Simulation summary

LDA gives CdInBiTe in R3m, rhombohedral (on the lattice of CdInSbTe) a shear modulus (Hill average) of 15.41 GPa, a Young's modulus (Hill average) of 42.34 GPa, an elastic constant C11 of 79.65 GPa, an elastic constant C12 of 45.95 GPa, an elastic constant C13 of 41.07 GPa and an elastic constant C33 of 88.25 GPa.